With LDA, we obtain for a Ti₂ZrCN₂(112̄0) slab (P3m1, #156) (9.3 Å film) a density of states within about 0.2 eV of the Fermi level of 0.447 states/eV per atom.